We ran HISS on As at the O position in sapphire (Al$_2$O$_3$) (net spin 1 μB at charge +4 and 0 μB at charge +3) (remark: it has rearranged away from the named sites; an unsure charge correction) and found that its generalised configuration coordinate offset ΔQ between the +4 and +3 charge states is 2.50 amu^½ Å and its peak atomic displacement for the +4/+3 charge-state pair is 0.32 angstrom. We ran r²SCAN molecular dynamics on a recoiling Sb atom in AlSb in F-43m (bonded to 4 Al, 144-atom cell at 0 K, kicked along [-0.08 -1 -0.75], 33° from pointing at a bonded neighbour, on a line that passes 0.7 Å from the Sb atom 4.3 Å ahead, one trajectory after a recoil of 24.8 eV) and found that its PKA displacement magnitude Δr(t = 863.75 fs) is 2.48 angstrom, its PKA displacement magnitude Δr(t = 1291.5 fs) is 2.58 angstrom and its PKA displacement magnitude Δr(t = 1936.32 fs) is 4.70 angstrom. When AlP in F$\bar{4}$3m (in tension along [110], other stresses relaxed) is calculated with GGA-PBEsol (remark: the same calculation in r2SCAN missed its lab check), the tensile σ$_{ideal}$ (first true-stress peak) is 14.8 GPa. When the elementary step H$_2$O* → OH* + H* on Rh(211) precovered with 1.7 cyclopentadienyl groups per nm² (1.78 nm² cell) is calculated with rev-vdW-DF2 (remark: this method missed its lab check on clean surfaces' barriers; the search may have missed a lower arrangement of the layer; any barrier to entering the layer is left out), the transition-state energy relative to the gas-phase reactant is 0.07 eV. We ran r²SCAN+rVV10 on the etch step (*Si)2(*SiF)SiF + NF3(g) → (*Si)(*SiF)SiF2 + *Si(NF2) (NF3 breaking the Si-Si back bond) on (2×1)-reconstructed Si(100) surface with each dimer atom capped by a single F (1.18 nm² cell) (remark: its k-points omit Γ, so the gap may be too wide) and found that its E$_{HOMO}$ − E$_{vac}$ of the slab before reaction is -6.77 eV and its energy of the lowest unoccupied state of the initial slab, referenced to vacuum is -5.34 eV. We ran r²SCAN-D4/SMD//B3LYP-D4 on the aqueous SiF$_3$-OSi(OH)$_3$ + OH⁻ reaction (Si–O cleavage, SiO$_2$ cluster model) (4 further explicit waters, etchant at 1 mol/L, an alternative to the lowest path found, associative path) (remark: this method missed its lab check; the vibrations don't confirm a saddle) and found that its Gibbs free energy barrier at 25 °C (largest rise from the reactants or any preceding minimum) is 58.1 kJ mol⁻¹. We ran r²SCAN ΔSCF on r²SCAN+rVV10 geometries on an O atom (bonded to C, and to Zn of the surface) of intact adsorbed HCOOH on bare wurtzite ZnO(10-10) (coverage 0.75 per nm²) (remark: at best metastable, as a reacted form is lower) and found that its O 1s binding energy (referenced to the vacuum level of the adsorbate-free surface, calibrated to one measured line) is 536.10 eV, its O 1s BE shift from the substrate signal is 0.63 eV, its initial-state term of ΔE$_B$(O 1s) relative to the substrate line is -0.57 eV and its final-state (screening) contribution to the O 1s binding energy shift from the substrate line is 1.20 eV. When thermal ALD of RuAl on Al/Ru-terminated RuAl(110) from Ru(acac)2(CO)2, then AlH3(N(CH3)3) (doses: 10 Pa for 2 s then 100 Pa for 10 s, with 5 s purges, acac: acetylacetonate) is calculated with a mean-field microkinetic model on rev-vdW-DF2 (worse than guessing on published processes) (remark: this model missed its lab check; the model has no sink for the precursor's carbon, so any that stays limits growth; the cycles deposit an excess of the co-reactant's metal, with solid C favoured; the co-reactant alone keeps depositing its own metal), the net GPC (Al, 400 °C) is 1.1e+07 atoms/nm² and the net GPC (Ru, 400 °C) is 0.075 atoms/nm². We ran r²SCAN with semicore states on an O atom (bonded to 2 In and 2 Ga at 1.91 to 2.23 Å) in amorphous In-Ga oxide (In:Ga = 1:5) (defect-free, quenched sample 3) (remark: such values missed their lab check; a learned potential made the glass) and found that its C_Q(¹⁷O) is -3.03 MHz. When tetragonal P42/nmc Hf$_{0.75}$Zr$_{0.25}$O$_2$ with Ti substituting 6.25% of the cations (stress-free, one quasi-random Hf23Zr7Ti2O64 cell) is calculated with GGA-PBEsol (remark: the same calculation in r2SCAN+rVV10 missed its lab check), the total energy relative to the ferroelectric orthorhombic phase (Pca21) is 48.5 meV per formula unit. We ran r²SCAN+rVV10 on the reaction Hf-O + H2 → Hf-H + H-O of one molecule with one Hf-O bond in amorphous phase of Hf$_2$Si$_2$O$_5$N$_2$ (at one 2.21 Å bond picked for a low transition state, with the attacked Hf bonded to 6 O, and the leaving O to 3 Hf at angles of 99° and 137° to the bond) (remark: a learned potential made the glass; other bonds change too; the attacked bond doesn't fully break; a higher saddle may lie on the way) and found that its zero-point energy correction to the transition-state energy relative to the free gas and the empty glass is 0.12 eV. When the transition structure for formation of MoHI$_3$ and SiHCl$_2$I via gas-phase ligand exchange of MoI$_4$ with SiH$_2$Cl$_2$ (triplet path) is calculated with ωB97X-V, the bond-forming Si···I distance is 2.76 angstrom and the Si–I Mayer bond order (forming bond) is 0.65.